- a-InZnO (In:Zn = 1:2), Zn atom (with a share of the trapped electrons; neighbours O at 1.97, 2.01 and 2.43 Å; nearest metal Zn at 2.43 Å; 1.48 Å from the defect) at an O vacancy (charge 0; the missing O was bonded to 1 In and 3 Zn; nearest metals Zn at 1.5 Å, Zn at 1.7 Å, Zn at 1.8 Å, In at 2.8 Å and In at 2.9 Å): HSE06 on r2SCAN geometries (remark: such values missed their lab check; a learned potential made the glass) ⁶⁷Zn quadrupolar coupling constant C_Q 31.5 MHz, EFG asymmetry parameter η 0.73
- wurtzite-type Al0.75Sc0.25N with magnesium substituted on 2.08% and zirconium on 2.08% of the cation sites, zero stress, one Al34Sc12ZrMgN48 SQS supercell, best unconstrained minimum-energy path found for switching 48 f.u.: HSE06 on r2SCAN+rVV10 geometries calculated E_g (at the transition state) 4.0 eV
- ordered Hf0.5Zr0.5O2 (Pc), complex of an Y atom occupying a Zr lattice site and a C atom occupying an O lattice site, polar orthorhombic phase, Hf and Zr in alternate (001) planes, charge -1, on the O site with 2 Hf at 2.13 to 2.25 Å and 2 Zr at 2.13 to 2.26 Å, atom: C with 1 O at 1.59 Å, 2 Hf at 2.11 to 2.32 Å, 1 Zr at 2.12 Å and 1 Y at 2.45 Å, part of the defect: PBEsol ΔSCF on r2SCAN geometries (remark: such values missed their lab check) C 1s binding energy minus that of carbon substituting for oxygen in charge state -2 2.43 eV
- supported Nb_3 cluster on a graphene sheet, lowest-energy structure found, unreacted with the surface: r2SCAN+rVV10 (remark: this method missed its lab check) energy gain per atom on clustering of isolated adatoms (positive if clustering is favourable) 2.18 eV, detachment energy of one atom to an isolated adatom 4.07 eV, energy per atom relative to the bulk metal 3.28 eV, binding energy per atom relative to free atoms (positive = bound) 3.48 eV
- the aqueous cleavage of the Sn-O bond of Sn(OH)3-OSi(OH)3 (a cluster model of a silicate of Sn) by F⁻, 3 further explicit waters, etchant at 1 mol/L, a path on which the metal first binds the new group: LC-ωPBE-D3(BJ)/SMD//B3LYP-D4 (remark: this method missed its lab check; the change with temperature is unreliable; the metal has fewer neighbors than in many solids, so may react far more easily than its film; the metal may hold too few waters; ωB97M-V's barriers on metals are below measured ones; forms with a further bridge, which can be much lower, were left out) log10 k (Eyring, per bond, k in s⁻¹, 80 °C, 1 M etchant) 6.4
- hydroxylated (-111) surface of monoclinic HfO2 with 2.3 terminal and 2.3 bridging OH groups per nm², Ta atom (in C16H40N4Ta; bonded to 4 N, and to O of the surface) of reacted Ta(NtBu)(NEt2)3 (turned into C16H40N4Ta (with H from the slab, on O)), areal coverage of 0.57 per square nanometer: PBEsol ΔSCF on r2SCAN+rVV10 geometries (remark: its lab check passed, but had no case like this; its calibration, in a metal, may not carry over; other products may be lower; less sure for a transition metal in a compound) BE(Ta 4f7/2) relative to E_vac of the surface prior to adsorption (single-line experimental calibration) 28.82 eV
- antiferrodistortive strontium titanium trioxide, Ir atom occupying a Ti lattice site, M_tot = 2 μ_B at q = +1, M_tot = 1 μ_B at q = 0: r2SCAN (remark: depends on the cell's size; may include a distortion of the host itself) offset ΔQ of the potential energy curve minima for charge states +1 and 0 1.44 amu^½ Å, maximum displacement of any atom between the q = +1 and q = 0 geometries 0.07 Å
- N2H4 adsorbate on Rh(211) precovered with ethylcyclopentadienyl at an areal density of 1.7 nm⁻², slab cell with a surface area of 1.78 nm²: rev-vdW-DF2 net QTAIM charge on the adsorbate 0.20 e, work function shift upon adsorption -0.49 eV, maximum harmonic vibrational wavenumber of the adsorbate 3411 cm-1
- elemental silicon (Si), complex of Zn on a lattice site and Zn on a lattice site, energetically preferred configuration in each charge state: HSE06 thermodynamic transition level ε(-1/-2) relative to the valence band maximum at a hydrostatic volumetric strain of -1.5% 0.586 eV, thermodynamic transition level ε(-1/-2) relative to the valence band maximum at a hydrostatic volumetric strain of +1.5% 0.577 eV, charge transition level ε(-1/-2) relative to the VBM at -2% biaxial strain in the (001) plane, most favorable defect orientation 0.557 eV, charge transition level ε(-1/-2) relative to the VBM at +2% biaxial strain in the (001) plane, most favorable defect orientation 0.445 eV, CTL (-1/-2) from the valence band edge at -1% strain, [110] uniaxial loading, most favourable orientation 0.519 eV, CTL (-1/-2) from the valence band edge at +1% strain, [110] uniaxial loading, most favourable orientation 0.573 eV
- BAs (F-43m) with Ge on 1.56% of the B sites (5.7×10²⁰ cm⁻³), periodic array of neutral dopants, at the undoped r2SCAN lattice, no spin-orbit coupling: LAK on r2SCAN geometries (remark: not checked against measurements) M_rms·V_cell for dopant scattering of electrons (q = 0.66 Å⁻¹, states 0.01 eV from E_c) 11 eV Å³
- hydroxylated (-111) surface of monoclinic ZrO2 with 4.5 bridging OH groups per nm², surface Zr atom (bonded to 6 O, and to N of the adsorbate; 1.4 Å below the adsorbate-free surface's top heavy atom; one of 2 alike) beside intact adsorbed Ti(NMe2)4, areal coverage of 0.75 per square nanometer: HSE06 ΔSCF on r2SCAN+rVV10 geometries (remark: its lab check passed, but had no case like this; a bond of the surface opens; less sure for a transition metal in a compound) Zr 3d5/2 chemical shift referenced to the substrate's own Zr 3d5/2 line -0.28 eV
- magnesium monoxide (MgO), complex of a F atom occupying an O lattice site and a B atom occupying a Mg lattice site, charge +2, atom: O with 1 B at 1.41 Å and 4 Mg at 2.19 to 2.24 Å, 1.4 Å from the defect: r2SCAN ΔSCF (remark: such values missed their lab check) O 1s BE shift vs. pristine crystal 2.78 eV, O 1s BE shift due to initial-state effects, relative to the perfect lattice 2.62 eV, core-hole screening component of the oxygen 1s XPS chemical shift vs. the defect-free crystal 0.16 eV